{"formula": "AgAlTe2", "sg": "I-42d", "case": "neutral Ag vacancy, Ag-rich", "xc": "r2SCAN+rVV10", "unrelaxed E_form [eV]": 0.89}
{"formula": "monoclinic ordered Hf0.5Zr0.5O2", "sg": "Pc", "case": "Ga_Hf–La_Zr, modeled as an ordered alloy", "xc": "PBE0", "remark": "some electrons of Ga_Hf–La_Zr(-4) may be the host's own; the host may rearrange around Ga_Hf–La_Zr(-4); some electrons of Ga_Hf(-3) may be the host's own; the host may rearrange around Ga_Hf(-3)", "binding energy of the complex for (Ga_Hf–La_Zr)^{4-} from Ga_Hf^{3-} + La_Zr^{-} (isolated defects minus complex) [eV]": -0.23}
{"formula": "beta-HfMo2O8", "sg": "C2/c", "case": "Cl on O's site, site 8f at 0.13 0.46 0.66", "xc": "r2SCAN with HSE06 band edges", "remark": "further charges may be stable", "(0/+) CTL above the VBM [eV]": 2.87, "(0/+) CTL below the CBM [eV]": 1.50}
{"formula": "cubic MgHfF6 (magnesium hafnium fluoride)", "sg": "Fm-3m", "xc": "r²SCAN", "Mg–F nearest-neighbor distance [Å]": 1.98, "Hf–F nearest-neighbor distance [Å]": 2.00}
{"formula": "rhombohedral NaSmSe2 (sodium samarium selenide)", "sg": "R-3m", "case": "H_i center", "xc": "HSE06", "remark": "4f levels left out", "(-/+) CTL above the VBM [eV]": 1.51, "(-/+) CTL below the CBM [eV]": 1.03}
{"formula": "tetragonal KNa2BN2(100) slab", "sg": "I4/mmm", "case": "outermost layer KNa2BN2, subsurface KNa2BN2, from the bulk band edges", "xc": "r²SCAN", "ionization energy [eV]": 2.39}
{"formula": "rock-salt ScSe", "sg": "Fm-3m", "case": "(100) surface, ending in ScSe over ScSe", "xc": "r²SCAN", "perpendicular relaxation of the outermost scandium atoms away from the slab's central plane [Å]": -0.20, "perpendicular relaxation of the outermost selenium atoms away from the slab's central plane [Å]": 0.32}
{"formula": "CuAu-ordered In0.5Al0.5As", "sg": "P-4m2", "case": "v_As center", "xc": "HSE06", "remark": "further charges may be stable", "(-/+) CTL above the VBM [eV]": 1.17, "(-/+) CTL below the CBM [eV]": 0.35}
{"formula": "tetragonal ordered Cd0.2Zn0.8Se", "sg": "I-4m2", "case": "migration of the selenium interstitial, path: the easiest", "xc": "HSE06 on a learned potential's paths", "migration barrier [eV]": 0.34}
{"formula": "orthorhombic La3CuO2S3", "sg": "Pnma", "case": "Mg_La center, 4c site (0.29, 0.25, 0.39)", "xc": "r2SCAN with HSE06 band edges", "remark": "further charges may be stable", "no. of unpaired electrons for defect charge 0": 1, "no. of unpaired electrons for defect charge -1": 0.00}
{"formula": "triclinic C13H13AgN4O3S(010) slab", "sg": "P-1", "case": "outermost layer H, subsurface 2 H and C", "xc": "r2SCAN+rVV10", "perpendicular relaxation of the outermost hydrogen atoms away from the slab's central plane [Å]": 0.05}
{"formula": "orthorhombic LaY2TaO7 (lanthanum yttrium tantalum oxide)", "sg": "Cmcm", "case": "(001) surface plane, outermost layer 2 O, subsurface LaTa, from the bulk band edges", "xc": "r²SCAN", "ionization energy [eV]": 5.78}